r-BN in R3m, rhombohedral (+1% uniaxial deformation along [11-20]) was studied in DFT-LDA, where its energy relative to the unstrained cell equals 2.264 meV/atom and its uniaxial stress, positive in tension equals 8.509 GPa.
Within DFT-LDA, Cs2MgBr4 in I4/mmm, tetragonal is found to have a hole mass (harmonic mean over directions) of 1.179 m_e.
Within WC, Ga2Te5 in I4/m, tetragonal is found to have a volume of 30.6 Å³/atom.
Within PET-OMAD-S (machine-learned potential), ordered Mg0.5Cd0.5S in I-42d, tetragonal is found to have an elastic constant C44 of 24.47 GPa, a Poisson's ratio (Hill average) of 0.369, a longitudinal speed of sound in a polycrystal of 4.761 km/s, a transverse speed of sound in a polycrystal of 2.167 km/s and an elastic Debye temperature of 253.6 K.